Task: estimate the PBE0-D3(BJ)//ωB97X-D3(BJ) result for the gas-phase protolysis NbCl5 + (CH3)3CNH2 → Nb((CH3)3CNH)Cl4 + HCl (remark: the same calculation in ωB97M-V missed its lab check on activation energies).
Answer: singlet TS enthalpy relative to isolated reactants (T = 298 K) 24.6 kJ mol⁻¹

Task: estimate the ωB97M-V//PBE0-D3(BJ) result for the gas-phase reaction SiH3Br → SiH2 + HBr (remark: not checked against measurements; the saddle lies below the separated products).
Answer: single-step barrier height in enthalpy at 298 K 288.7 kJ mol⁻¹, Gibbs free energy of activation at 298 K and 1 bar (one step) 280 kJ mol⁻¹, Gibbs free energy of activation at 500 K and 1 bar (one step) 274 kJ mol⁻¹ and Gibbs free energy of activation at 700 K and 1 bar (one step) 269 kJ mol⁻¹

Q: What does ωB97M(2)//PBE0-D3(BJ) give for the gas-phase reaction AlMe2(OiPr) + NH3 → AlMe(NH2)(OiPr) + CH4 (remark: not checked against measurements; the barrier from the reactants' complex may be much higher)?
A: The one-step enthalpic barrier at 298 K, measured from the isolated reactants is 32.1 kJ mol⁻¹.

Q: What does optB88-vdW//PBE0-D3(BJ) give for the gas-phase reaction Al(N(CH3)2)2(MeCp) → AlH(N(CH3)2)2 + cyclo[C(CH2)CHCHCHCH] (remark: the same calculation in ωB97M-V missed its lab check on main-group barriers; a bond opens before this saddle, over an unknown barrier)?
A: The activation enthalpy of an individual reaction step at 298 K is 166.1 kJ mol⁻¹.

Q: What does ωB97M-V//ωB97X-D3(BJ) give for the gas-phase reaction Rh(CH$_2$CHCH$_2$)(CO)$_2$ + HCl → RhCl(CO)$_2$ + CH$_3$CHCH$_2$ (remark: this method missed its lab check on activation energies; a lower saddle may exist)?
A: The singlet TS enthalpy relative to isolated reactants (T = 298 K) is 70.2 kJ mol⁻¹.

Q: What does PBE0-D3(BJ) give for the gas-phase reaction RhF3 + H2 → RhHF2 + HF (remark: not checked against measurements; oxidative addition wasn't searched)?
A: The one-step enthalpic barrier at 298 K, measured from the isolated reactants is 16.7 kJ mol⁻¹ and the entropy of activation at 298 K and 1 bar (elementary step, from separated reactants) is -119 J/(mol K).

Task: estimate the r2SCAN-D4//PBE0-D3(BJ) result for the gas-phase reaction TaHCl4 → TaCl3 + HCl (remark: not checked against measurements; the saddle lies below the separated products; the program warned about an electronic state).
Answer: single-step barrier height in enthalpy at 298 K 242.8 kJ mol⁻¹

Task: estimate the r2SCAN-D4//ωB97X-D3(BJ) result for gas-phase abstraction from TiCl$_4$ by SiCl$_3$ to form TiCl$_3$ and SiCl$_4$ (remark: the same calculation in ωB97M-V missed its lab check on activation energies).
Answer: activation enthalpy ΔH‡ at 298 K for the doublet pathway from isolated reactants 1.6 kJ mol⁻¹

Q: What does CCSD(T)//ωB97X-D3(BJ) give for the gas-phase silylation AlF3 + SiHCl3 → Al(SiCl3)F2 + HF (remark: not checked against measurements)?
A: The singlet TS enthalpy relative to isolated reactants (T = 298 K) is 180.8 kJ mol⁻¹.

Task: estimate the ωB97M(2)//PBE0-D3(BJ) result for the gas-phase reaction BiH2(SH) → BiH + H2S (remark: not checked against measurements; the products need a change of spin).
Answer: single-step barrier height in enthalpy at 298 K 124.1 kJ mol⁻¹

Task: estimate the ωB97M(2)//ωB97M-V result for the gas-phase reaction VBr4 + NH3 → VBr3(NH2) + HBr (remark: not checked against measurements; the barrier from the reactants' complex may be much higher).
Answer: one-step enthalpic barrier at 298 K, measured from the isolated reactants 82.3 kJ mol⁻¹

Q: What does r2SCAN-D4//PBE0-D3(BJ) give for the gas-phase reaction ScH3 + NH3 → ScH2(NH2) + H2 (remark: not checked against measurements; the reactants first form a complex; the barrier from the reactants' complex may be much higher)?
A: The one-step enthalpic barrier at 298 K, measured from the isolated reactants is -98.7 kJ mol⁻¹.

Q: What does PBE0-D3(BJ) give for the gas-phase reaction Ta(NtBu)H(NEt2)2 → Ta(NtBu)(NEt2) + HNEt2 (remark: not checked against measurements; the saddle lies below the separated products)?
A: The single-step barrier height in enthalpy at 298 K is 238.8 kJ mol⁻¹ and the one-step activation entropy at 298 K and 1 bar is -1 J/(mol K).

Q: What does CCSD(T)//PBE0-D3(BJ) give for the gas-phase reaction InH2(iBu) → InH + isobutane (remark: not checked against measurements)?
A: The single-step barrier height in enthalpy at 298 K is 200.5 kJ mol⁻¹.

Task: estimate the PBE0-D3(BJ)//ωB97X-D3(BJ) result for the gas-phase reaction Si(CH3)3(NHSi(CH3)3) + HOSiH2OSiH2OH → Si(CH3)3(OSiH2OSiH2OH) + Si(CH3)3(NH2) (second reactant: a molecular model of a pair of neighbouring silanols; surface modeled: silica) (remark: not checked against measurements; a proton relay through the neighboring OH wasn't searched, and can be far lower).
Answer: singlet TS enthalpy relative to isolated reactants (T = 298 K) 45.4 kJ mol⁻¹

Task: estimate the r2SCAN-D4//PBE0-D3(BJ) result for the gas-phase reaction V(OEt)4 + H2O → V(OH)(OEt)3 + EtOH (remark: not checked against measurements; the saddle lies below the separated products; the barrier from the reactants' complex may be much higher).
Answer: one-step enthalpic barrier at 298 K, measured from the isolated reactants 4.1 kJ mol⁻¹

Q: What does r2SCAN-D4//ωB97X-D3(BJ) give for AlH(CH$_3$)$_2$ + SiH$_2$Cl$_2$ → AlH$_2$(CH$_3$) + SiHCl$_2$CH$_3$ (gas-phase ligand exchange) (remark: not checked against measurements)?
A: The singlet TS enthalpy relative to isolated reactants (T = 298 K) is 51.4 kJ mol⁻¹.

Task: estimate the r2SCAN-D4//PBE0-D3(BJ) result for the gas-phase reaction Ti(OtBu)4 + H2S → Ti(OtBu)3(SH) + tBuOH (remark: not checked against measurements; the saddle lies below the separated products; the barrier from the reactants' complex may be much higher).
Answer: one-step enthalpic barrier at 298 K, measured from the isolated reactants 20.3 kJ mol⁻¹

Q: What does r2SCAN+rVV10//PBE0-D3(BJ) give for the gas-phase reaction AlH2Cl → AlH + HCl (remark: the same calculation in ωB97M-V missed its lab check on main-group barriers; the saddle lies below the separated products)?
A: The activation enthalpy of an individual reaction step at 298 K is 282.6 kJ mol⁻¹.

Q: What does RPBE//PBE0-D3(BJ) give for the gas-phase reaction AlH2Cl → AlCl + H2 (remark: the same calculation in ωB97M-V missed its lab check on main-group barriers)?
A: The activation enthalpy of an individual reaction step at 298 K is 282.8 kJ mol⁻¹.

Q: What does CCSD(T)//ωB97X-D3(BJ) give for the bimolecular oxidative-addition reaction between PtCl2(CO)(g) and CH4(g) producing PtH(CH3)Cl2(CO)(g) (remark: the same calculation in ωB97M-V missed its lab check on activation energies; its basis overbinds saddles with such heavy atoms, so the barrier is probably too low)?
A: The singlet TS enthalpy relative to isolated reactants (T = 298 K) is 36.9 kJ mol⁻¹.

Task: estimate the ωB97M(2)//PBE0-D3(BJ) result for the gas-phase reaction Al(NEt2)3 + NH3 → Al(NH2)(NEt2)2 + HNEt2 (remark: not checked against measurements; the saddle lies below the separated products; the reactants first form a complex; the barrier from the reactants' complex may be much higher).
Answer: one-step enthalpic barrier at 298 K, measured from the isolated reactants -27.0 kJ mol⁻¹

Q: What does r2SCAN-D4//ωB97X-D3(BJ) give for the gas-phase abstraction SiHCl3 + O → SiCl3 + OH (remark: the same calculation in ωB97M-V missed its lab check on activation energies)?
A: The Δ‡H at 298 K (triplet PES, referenced to separated reactants) is -27.3 kJ mol⁻¹.

Task: estimate the r2SCAN-D4//ωB97X-D3(BJ) result for the gas-phase oxygen transfer Ir(acac)(CO) + N2O → IrO(acac)(CO) + N2 (acac: acetylacetonate) (remark: the same calculation in ωB97M-V missed its lab check on activation energies; strong spin-orbit coupling is left out).
Answer: singlet TS enthalpy relative to isolated reactants (T = 298 K) -10.7 kJ mol⁻¹